Calculated properties

Task: estimate the HSEsol result for a freestanding sheet of magnesium aluminium hydride.
Answer: ionization potential 8.65 eV

Q: What does PBEsol give for a freestanding sheet of Bi₂SeTe₂?
A: The ionization potential is 5.43 eV.

Task: estimate the PBE+D3(BJ)+U result for a sheet of CdSn5O6 (on the lattice of MgSn5O6) (remark: doubtful).
Answer: ionization potential 4.92 eV

Task: estimate the r²SCAN result for a freestanding sheet of zirconium triselenide (-0.8% biaxial strain in its plane).
Answer: ionization potential 5.40 eV

Task: estimate the SCAN result for a freestanding sheet of stannic selenide (+3% biaxial strain in its plane).
Answer: ionization potential 6.57 eV

Q: What does RPBE give for a sheet of WMoTe4 (+1.6% biaxial strain in its plane) (remark: doubtful: the k-points may have missed a band edge, or a crossing of bands)?
A: The ionization potential is 4.82 eV.

Task: estimate the rVV10 result for a freestanding sheet of HfSeO (remark: doubtful).
Answer: ionization potential 3.92 eV

Q: What does LAK give for a freestanding sheet of SnGeSSe (+2% biaxial strain in its plane) (remark: doubtful)?
A: The ionization potential is 4.93 eV.

Task: estimate the r²SCAN result for a freestanding sheet of Al₂SeS (on the lattice of Ga2SeS).
Answer: ionization potential 6.17 eV

Q: What does r2SCAN+D3(BJ) give for a freestanding sheet of ScAsSe₂Te (on the lattice of ScSbSe2Te) (remark: doubtful)?
A: The ionization potential is 5.11 eV.

Task: estimate the PBE result for a freestanding sheet of ReVSe₂S₂ (+1% uniaxial strain in its plane, at right angles to a shortest lattice vector) (remark: doubtful).
Answer: ionization potential 5.34 eV

Q: What does LAK give for a freestanding sheet of diantimony triselenide?
A: The ionization potential is 5.19 eV.

Task: estimate the PBEsol result for a freestanding sheet of molybdenum(IV) selenide.
Answer: ionization potential 5.35 eV

Task: estimate the PBE+D3(BJ) result for a sheet of Sb2SeTe2 (+3% uniaxial strain along a shortest lattice vector).
Answer: ionization potential 5.06 eV

Q: What does HSE06@PBE give for a freestanding sheet of Sn₃ZrS₄Se₄ (remark: doubtful)?
A: The ionization potential is 6.55 eV.

Q: What does PBE0@PBE give for a freestanding sheet of platinum ditelluride (+1.5% uniaxial strain along a shortest lattice vector)?
A: The ionization potential is 5.34 eV.

Q: What does HSE06 give for a freestanding sheet of ReVS₄ (+4.5% uniaxial strain along a shortest lattice vector)?
A: The ionization potential is 6.05 eV.

Task: estimate the PBEsol result for a sheet of GeSb2Se4 (remark: doubtful).
Answer: ionization potential 4.82 eV

Task: estimate the optB88-vdW result for a freestanding sheet of copper aluminium ditelluride (+1.5% uniaxial strain in its plane, at right angles to a shortest lattice vector).
Answer: ionization potential 4.60 eV

Task: estimate the PW91 result for a freestanding sheet of ZnMgPI (+2% uniaxial strain in its plane, at right angles to a shortest lattice vector) (remark: doubtful).
Answer: ionization potential 3.13 eV

Q: What does optB86b-vdW give for a freestanding sheet of Al₂Bi₂As₃Cl₃ (remark: doubtful)?
A: The ionization potential is 5.43 eV.

Q: What does r²SCAN give for a freestanding sheet of indium monobromide?
A: The ionization potential is 5.38 eV.

Task: estimate the r²SCAN result for a freestanding sheet of HfTe₂I₂.
Answer: ionization potential 5.51 eV

Task: estimate the PBEsol result for a freestanding sheet of Pb₂SSe (remark: doubtful).
Answer: ionization potential 4.32 eV

Q: What does PW91 give for a sheet of Ga2Te2ClI (+0.75% biaxial strain in its plane) (remark: doubtful)?
A: The ionization potential is 5.81 eV.

Q: What does r²SCAN give for a freestanding sheet of plumbous oxide?
A: The ionization potential is 4.89 eV.

Task: estimate the rev-vdW-DF2 result for a freestanding sheet of PbSiCS (remark: doubtful).
Answer: ionization potential 4.92 eV

Task: estimate the rev-vdW-DF2 result for a sheet of SnGeSe2 (+2% uniaxial strain along a shortest lattice vector) (remark: doubtful).
Answer: ionization potential 5.02 eV

Task: estimate the rev-vdW-DF2 result for a freestanding sheet of GeSb₂S₄ (remark: doubtful).
Answer: ionization potential 5.24 eV

Task: estimate the RPBE result for a freestanding sheet of SnSeS (+1.5% biaxial strain in its plane).
Answer: ionization potential 6.30 eV

Task: estimate the PW91 result for a freestanding sheet of W₂SSe₃ (+3% uniaxial strain in its plane, at right angles to a shortest lattice vector, other dimensions held) (remark: doubtful).
Answer: ionization potential 5.21 eV

Task: estimate the r²SCAN result for a freestanding sheet of PtSnS₂Se₂.
Answer: ionization potential 6.28 eV